OFR2 gives LaAl3S6 (R3) a cell volume per atom of 19.2 Å3/atom. HSE12s predicts that the (010) surface of Sc3CoAg2 (Cmmm) (13.7 Å film) (remark: doubtful: it includes the strain energy of another functional's geometry) has a specific surface energy of 1.45 J/m^2.